Compound & Space group & Theory & Result \\
\hline
La2YScSe6 & P21/c & r2SCAN+rVV10 & mean phonon frequency (La) 98 cm-1; mean phonon frequency (Y) 152 cm-1; mean phonon frequency (Sc) 205 cm-1; mean phonon frequency (Se) 132 cm-1 \\
tetragonal Ba$_2$ThS$_6$ & P4$_2$/nmc, #137 & r2SCAN+rVV10 & mean phonon frequency (Ba) 81 cm-1; mean phonon frequency (Th) 111 cm-1; mean phonon frequency (S) 213 cm-1 \\
trigonal Pt$_2$Ga$_3$ & P$\bar{3}$m1, #164 & r²SCAN & mean phonon frequency (Pt) 95 cm-1; mean phonon frequency (Ga) 155 cm-1 \\
AgRhF6 & P21/c & r²SCAN & mean phonon frequency 278 cm-1; Debye temperature of the mean phonon frequency 533 K; widest phonon gap 107 cm-1; zero point energy 51.7 meV/atom; isochoric specific heat at 298 K 0.512 J/(g K) \\
EuClF & P4/nmm & r²SCAN & mean phonon frequency (Eu) 99 cm-1; mean phonon frequency (Cl) 157 cm-1; mean phonon frequency (F) 257 cm-1 \\
tetragonal Sr$_4$Cu$_2$Fe$_3$O$_8$Se$_2$ & I4/mmm, #139 & r²SCAN & mean phonon frequency (Sr) 131 cm-1; mean phonon frequency (Cu) 111 cm-1; mean phonon frequency (Fe) 258 cm-1; mean phonon frequency (O) 365 cm-1; mean phonon frequency (Se) 142 cm-1 \\
triclinic Ba$_2$Cu$_2$GaF$_{12}$ & P$\bar{1}$, #2 & r²SCAN & mean phonon frequency 256 cm-1; Debye temperature of the mean phonon frequency 491 K; widest phonon gap 30 cm-1; zero point energy 47.6 meV/atom; isochoric specific heat at 298 K 0.522 J/(g K) \\
Li2CaBr4 & C2/m & r2SCAN+rVV10 & mean phonon frequency (Li) 290 cm-1; mean phonon frequency (Ca) 175 cm-1; mean phonon frequency (Br) 89 cm-1 \\
orthorhombic Na$_2$MnCl$_4$ & Pbam, #55 & r2SCAN+U & mean phonon frequency (Na) 141 cm-1; mean phonon frequency (Mn) 145 cm-1; mean phonon frequency (Cl) 154 cm-1 \\
cubic barium boride & Pm$\bar{3}$m, #221 & r²SCAN & mean phonon frequency (Ba) 118 cm-1; mean phonon frequency (B) 674 cm-1 \\
monoclinic Sr$_4$LaO(BO$_3$)$_3$ & Cm, #8 & r²SCAN & mean phonon frequency (Sr) 141 cm-1; mean phonon frequency (La) 130 cm-1; mean phonon frequency (B) 889 cm-1; mean phonon frequency (O) 436 cm-1 \\
hexagonal Nd$_3$BeCrS$_7$ & P6$_3$, #173 & r²SCAN & mean phonon frequency (Nd) 107 cm-1; mean phonon frequency (Be) 465 cm-1; mean phonon frequency (Cr) 226 cm-1; mean phonon frequency (S) 240 cm-1 \\